Calculated properties

Q: What does PBE give for the lanthanum bismuth aluminum oxide LaBiAl2O6 (space group Imm2)?
A: The average electron effective mass is 0.38 m_0.

Task: estimate the HSEsol result for the sodium lithium oxide NaLiO2 (space group P63/mmc).
Answer: calculated minimum vertical band gap 4.360 eV

Task: estimate the PBE+D3(BJ) result for In3GaSe3S (space group P3m1) (-2.4% biaxial strain in the (0001) plane).
Answer: harmonic average of the effective mass of holes over crystal directions 0.245 m_0, strain energy per atom 9.706 meV per atom and half-trace of the in-plane stress tensor (compression negative) -2.325 GPa

Q: What does RPBE give for intermetallic Fe7Pt4Ni3 (space group Pm) (remark: doubtful: it includes the strain energy of another functional's geometry)?
A: The formation enthalpy is -0.15 eV per atom.

Q: What does PBE give for the platinum palladium nickel silicide Pt3Pd2Ni3Si4 (space group Pm) (+1% uniaxial strain along [001])?
A: The volume per atom is 13.6 Å3/atom.

Q: What does PET-OMAD-S (machine-learned potential) give for AlB2N2P (space group P3m1)?
A: The volume per atom is 9.4 Å3/atom.

Task: estimate the r2SCAN result for a sheet of Ga2SeS.
Answer: ionization energy 6.21 eV

Q: What does PET-OMAD-S (machine-learned potential) give for ZrNbCN (space group P4mm) (P4mm order with 33% unlike pairs)?
A: The total energy with respect to the P4mm configuration with 17% unlike-atom pairs is -16.63 meV per atom.